Calculated properties

Within r2SCAN+rVV10 with HSE06 band edges, interstitial Se in SbAsSe3 (space group Pnma) is found to have a zero phonon line (electron capture at charge +1) of 0.49 eV and a relaxation energy (electron capture at charge +1) of 0.39 eV.

The (101) surface of D022 TaPd3 (space group I4/mmm) (ending in half a plane of Pd over Pd and Ta) was studied in r²SCAN, where its surface energy equals 2.35 J/m².

Within r²SCAN, Sc12Ni6Ge (space group Im-3) is found to have a volume of 18.8 Å³ per atom.

Within r²SCAN, a self-trapped hole (STH) in Sr2(CN2)Cl2 (space group C2/m) is found to have a trapping energy of 0.67 eV, a level above valence band of 1.56 eV, a distortion energy of 0.89 eV and a hopping barrier of 0.21 eV.

A manganese atom occupying a magnesium lattice site (MnMg) in La2MgZnTe5 (space group Cmc21) was studied in r2SCAN+rVV10 with HSE06 band edges, where its unpaired electrons (charge 0) equals 5.

Within HSE, H migration by the interstitial mechanism in Al2O3 (space group C2/m) (θ-phase, charge -1) is found to have a migration barrier (along [0 1 0]) of 1.29 eV.

An arsenic atom occupying a phosphorus lattice site (AsP) in Cu4SiP8 (space group I41/a) (16f position, fractional coordinates 0.09, 0.14, 0.37, synthesis conditions most favouring the defect) was studied in r2SCAN with HSE06 band edges, where its formation energy with Fermi level at valence band top (charge 0) equals 0.14 eV.

Within HSE, a chemically disordered alloy of Y0.125Bi0.875VO4 (space group I41/amd) is found to have a gaps to the conduction edge at other points (Γ) of 4.21 eV and a gaps to the conduction edge at other points (near k = (0, 0, 0.19)) of 4.30 eV.

Within r2SCAN with HSE06 band edges, a missing oxygen atom (VO) in scheelite-type KTcO4 (space group I41/a) (remark: further charges may be stable) is found to have a transition level above valence band (+2/+1) of 1.64 eV, a transition level below conduction band (+2/+1) of 3.13 eV, a transition level above valence band (+1/0) of 2.95 eV and a transition level below conduction band (+1/0) of 1.82 eV.

Within r²SCAN, a (100) slab of BaAuGa (space group P213) (Au termination above Ba) is found to have a surface energy of 0.77 J/m².

Within r²SCAN, a (011) slab of Ba2SrPt (space group Pnna) (half a plane of Sr termination above Ba) is found to have a surface energy of 0.36 J/m².

A (10-1) slab of LiBa2ReN4 (space group P21/m) (Ba termination above Li) was studied in r²SCAN, where its surface energy equals 0.34 J/m².

A (101) slab of FePd3Pt4 (space group I4/mmm) (half a plane of Fe termination above Pt) was studied in r²SCAN, where its moment within spheres of topmost atoms (Fe) equals 3.54 μB, its moment within spheres of topmost atoms (Pt) equals 0.32 μB and its moment within spheres of topmost atoms (Pd) equals 0.17 μB.

A (001) slab of LaSe2 (space group P4/nmm) (Se termination above La) was studied in r2SCAN+rVV10, where its surface energy equals 0.61 J/m².

Within r2SCAN with HSE06 band edges, a tellurium antisite on the silver site (TeAg) in ordered AgTe0.5S1.5 (space group Cc) (4a site (0.0, 0.28, 0.46), most favorable growth conditions for the defect) (remark: further charges may be stable) is found to have a formation energy with Fermi level at valence band top (charge +3) of -0.29 eV, a formation energy with Fermi level at valence band top (charge +2) of 0.04 eV, a formation energy with Fermi level at valence band top (charge +1) of 0.25 eV, a formation energy with Fermi level at valence band top (charge 0) of 1.34 eV and a formation energy with Fermi level at valence band top (charge -1) of 2.38 eV.

A selenium antisite on the cadmium site (SeCd) in Cd4BeSe5 (space group I-4) was studied in DD-RSH-CAM, where its transition level above valence band (+2/+1) equals 0.36 eV, its transition level below conduction band (+2/+1) equals 2.09 eV, its transition level above valence band (+1/0) equals 0.68 eV, its transition level below conduction band (+1/0) equals 1.76 eV, its transition level above valence band (0/-2) equals 2.00 eV and its transition level below conduction band (0/-2) equals 0.45 eV.